Computed values

Ga2NP in Pmc21, (110) surface, 15.2 Å film / PBEsol / surface energy γ: 0.73 J/m2
Ag₂S₃ in Fdd2, no. 43, (100) facet, film 12.0 angstroms in thickness / PBEsol+D3 (remark: doubtful: it includes the strain energy of another functional's geometry) / surface energy γ: 0.58 J/m2
orthorhombic KCNS, (010) facet, film 13.1 angstroms in thickness / r2SCAN / surface energy γ: 0.21 J/m2
ScHfAg in Pnma, (100) surface, 9.5 Å film / r²SCAN+D3(BJ)-ATM / surface energy γ: 1.84 J/m2
InGa₄Al in C2/m, no. 12, (100) facet, film 10.2 angstroms in thickness / LDA (remark: doubtful: it includes the strain energy of another functional's geometry) / surface energy γ: 0.72 J/m2
IrNiCuAl in F-43m, no. 216, (110) facet, film 8.2 angstroms in thickness / HISS (remark: doubtful: it includes the strain energy of another functional's geometry) / surface energy γ: 2.19 J/m2
Zr₃TaC₂N₂ in R-3m, no. 166, (11-20) facet, film 6.4 angstroms in thickness / PBEsol / surface energy γ: 3.25 J/m2
W2GeSi3 in P21/m, (001) surface, 7.9 Å film / PBEsol / surface energy γ: 2.54 J/m2
ScNb₂Si₂ in P4/mbm, no. 127, (100) facet, film 13.7 angstroms in thickness / HSE06 (remark: doubtful: it includes the strain energy of another functional's geometry) / surface energy γ: 2.79 J/m2
RuRh₄Pt₄ in I4/mmm, no. 139, (100) facet, film 8.2 angstroms in thickness / r2SCAN / surface energy γ: 2.37 J/m2
Mg₂PdSn₂ in I4₁/amd, no. 141, (001) facet, film 4.9 angstroms in thickness / r²SCAN+D3(BJ)-ATM / surface energy γ: 0.92 J/m2
CsCl-type CaPd, (110) facet, film 7.4 angstroms in thickness / r²SCAN+D3(BJ)-ATM / surface energy γ: 0.97 J/m2
NaLuO2 in R-3m, (10-10) surface, 3.8 Å film / PBEsol / surface energy γ: 1.37 J/m2
Ca₂AsH in P4/nmm, no. 129, (100) facet, film 8.7 angstroms in thickness / PBEsol / surface energy γ: 0.68 J/m2
BaMn₃As₃ in P6₃/m, no. 176, (0001) facet, film 10.2 angstroms in thickness / PBEsol / surface energy γ: 1.09 J/m2
YPtZnAl₂ in I4mm, no. 107, (100) facet, film 6.1 angstroms in thickness / r2SCAN / surface energy γ: 1.52 J/m2
K₃OBr in P4/mbm, no. 127, (100) facet, film 10.9 angstroms in thickness / SCAN+rVV10 (remark: doubtful: it includes the strain energy of another functional's geometry) / surface energy γ: 0.35 J/m2
Rh₂NiAl₃ in P4/mmm, no. 123, (101) facet, film 11.2 angstroms in thickness / r2SCAN / surface energy γ: 2.52 J/m2
BaLaAu₄ in P6/mmm, no. 191, (11-20) facet, film 7.1 angstroms in thickness / PBEsol / surface energy γ: 0.93 J/m2
PtSn2 in P21/c, (010) surface, 13.1 Å film / PBEsol / surface energy γ: 0.93 J/m2
HoAu₂ in I4/mmm, no. 139, (001) facet, film 4.5 angstroms in thickness / HSE06 (remark: doubtful: it includes the strain energy of another functional's geometry) / surface energy γ: 1.10 J/m2
YNiSn in P-62m, no. 189, (10-10) facet, film 12.5 angstroms in thickness / PET-OMat-S (machine-learned potential) / surface energy γ: 1.22 J/m2
Sc₂InN in Cmcm, no. 63, (001) facet, film 9.0 angstroms in thickness / PET-OMAD-S (machine-learned potential) / surface energy γ: 1.07 J/m2
Ca₃Pd₂Ag in P4/mmm, no. 123, (110) facet, film 7.5 angstroms in thickness / r²SCAN+SOC / surface energy γ: 0.75 J/m2
Mg4Pd5Au in P4/mmm, (110) surface, 9.1 Å film / AM05 (remark: doubtful: it includes the strain energy of another functional's geometry) / surface energy γ: 1.30 J/m2
HfTi₅In₆ in Immm, no. 71, (001) facet, film 12.6 angstroms in thickness / optB88-vdW (remark: doubtful: it includes the strain energy of another functional's geometry) / surface energy γ: 1.31 J/m2
BaYb₂NiO₅ in Immm, no. 71, (100) facet, film 3.7 angstroms in thickness / optPBE-vdW (remark: doubtful: it includes the strain energy of another functional's geometry) / surface energy γ: 1.17 J/m2
ZrMoO4 in I41/amd, (110) surface, 7.0 Å film / PBEsol (remark: doubtful: two programs disagree under PBEsol) / surface energy γ: 1.35 J/m2
Fe₄Pd₄Ni in I4/mmm, no. 139, (001) facet, film 3.6 angstroms in thickness / PET-OMat-S (machine-learned potential) / surface energy γ: 1.82 J/m2
SrCaCr₂O₈ in I-4m2, no. 119, (100) facet, film 3.7 angstroms in thickness / r2SCAN / surface energy γ: 0.37 J/m2
NbPt₈ in I4/mmm, no. 139, (001) facet, film 3.9 angstroms in thickness / HSE06 (remark: doubtful: it includes the strain energy of another functional's geometry) / surface energy γ: 2.20 J/m2
GaB₂P₂Sb in P3m1, no. 156, (11-20) facet, film 9.0 angstroms in thickness / PBEsol / surface energy γ: 0.85 J/m2